First-principles data

(10-11)-oriented ω-Ti surface, 6.8 Å film by SG4 (remark: doubtful: it includes the strain energy of another functional's geometry) → surface energy 2.26 J/m2 [measured: Ti (phase not stated): mean surface energy 1.69 J/m² (solid-vapor, at the melting point)]
(010)-oriented MgCd5Te6 surface (space group Cm), 13.7 Å film by MACE-MPA-0 (machine-learned potential) → surface energy 0.17 J/m2
(110)-oriented NaCl-type SnAs surface, 8.1 Å film by DFT-LDA (remark: doubtful: it includes the strain energy of another functional's geometry) → surface energy 0.77 J/m2
Fe5PtPdNi3 (space group P4mm), (110) surface, 3.7 Å film by PBEsol+SOC → surface energy 2.42 J/m2
(010)-oriented Rb2PdO2 surface (space group Immm), 12.3 Å film by MS0 (remark: doubtful: it includes the strain energy of another functional's geometry) → surface energy 0.77 J/m2
(010)-oriented MgNi5P2 surface (space group Immm), 6.4 Å film by DFT (PBEsol) → surface energy 1.95 J/m2
(001)-oriented AgBS2 surface (space group C2/c), 4.6 Å film by r2SCAN meta-GGA → surface energy 0.30 J/m2
(110)-oriented Y3Pd2Al surface (space group P4/mmm), 9.8 Å film by DFT (PBEsol) → surface energy 1.17 J/m2
(001)-oriented KAl2NbO6 surface (space group C2/c), 11.3 Å film by DFT-LDA (remark: doubtful: it includes the strain energy of another functional's geometry) → surface energy 1.25 J/m2
AuSbTe (space group C2/c), (110) surface, 4.2 Å film by DFT (PBEsol) → surface energy 0.23 J/m2
La3Pt2Ge4 (space group C2/m), (010) surface, 6.5 Å film by MACE-MPA-0 (machine-learned potential) → surface energy 1.06 J/m2
(11-20)-oriented LaYCu2O4 surface (space group P-3m1), 5.5 Å film by MACE-MPA-0 (machine-learned potential) → surface energy 0.89 J/m2
(110)-oriented AgCu3 surface (space group P4/mmm), 9.5 Å film by DFT-LDA (remark: doubtful: it includes the strain energy of another functional's geometry) → surface energy 1.84 J/m2
(100)-oriented LaYBi surface (space group P4/nmm), 11.5 Å film by HSE06 hybrid DFT (remark: doubtful: it includes the strain energy of another functional's geometry) → surface energy 0.95 J/m2
CaAu2GaGe (space group P4/nmm), (100) surface, 4.3 Å film by PET-OMAD-S (machine-learned potential) → surface energy 0.80 J/m2
(0001)-oriented CaO surface (space group P63/mmc), 9.5 Å film by HSE06 hybrid DFT → surface energy 0.64 J/m2 [measured: CaO (Fm-3m): mean surface energy 1.31 J/m² (heat of solution)]
Rh3Sn4 (space group R-3m), (10-11) surface, 10.5 Å film by DFT (PBEsol) → surface energy 1.08 J/m2
(11-20)-oriented Cu3Al surface (space group P3m1), 6.6 Å film by DFT (PBEsol) → surface energy 1.50 J/m2
Cs2PdH2 (space group Pnnm), (001) surface, 10.8 Å film by r2SCAN+SOC (remark: doubtful: it includes the strain energy of another functional's geometry) → surface energy 0.20 J/m2
(111)-oriented Rh3Sn surface (space group Pm-3m), 6.8 Å film by WC (remark: doubtful: it includes the strain energy of another functional's geometry) → surface energy 1.54 J/m2
(010)-oriented Ga2AlAsSe3 surface (space group Cm), 5.8 Å film by DFT (PBEsol) (remark: doubtful: the cell's symmetry or starting geometry may have kept it from a lower structure) → surface energy 0.56 J/m2
(110)-oriented Ti3Cu surface (space group P4/mmm), 4.0 Å film by SOGGA (remark: doubtful: it includes the strain energy of another functional's geometry) → surface energy 1.99 J/m2
AlNbO4 (space group P2/c), (001) surface, 9.7 Å film by HSE03 (remark: doubtful: it includes the strain energy of another functional's geometry) → surface energy 1.40 J/m2
Sc2Te3 (space group Fddd), (100) surface, 4.1 Å film by DFT (PBEsol) → surface energy 0.64 J/m2
Sc3BC3 (space group P4/mmm), (110) surface, 11.7 Å film by vdW-DF2 (remark: doubtful: it includes the strain energy of another functional's geometry) → surface energy 1.07 J/m2
(0001)-oriented MnCo3 surface (space group R-3m), 9.9 Å film by MEAM (force field) → surface energy 1.76 J/m2
(101)-oriented VNi surface (space group P4/nmm), 10.3 Å film by HSE06 hybrid DFT (remark: doubtful: it includes the strain energy of another functional's geometry) → surface energy 3.15 J/m2
(110)-oriented YScIrNi surface (space group F-43m), 11.6 Å film by r2SCAN meta-GGA → surface energy 1.37 J/m2
(001)-oriented RbCuTe3 surface (space group C2/c), 11.5 Å film by PET-OMAD-S (machine-learned potential) → surface energy 0.22 J/m2
(10-10)-oriented SrAu2Cu surface (space group R-3m), 3.8 Å film by HSE06 hybrid DFT (remark: doubtful: it includes the strain energy of another functional's geometry) → surface energy 0.89 J/m2
(100)-oriented FrK2CrO4 surface (space group I-42m), 6.4 Å film by r2SCAN meta-GGA → surface energy 0.30 J/m2
SrMgAg5 (space group I-4m2), (100) surface, 3.6 Å film by HISS (remark: doubtful: it includes the strain energy of another functional's geometry) → surface energy 0.85 J/m2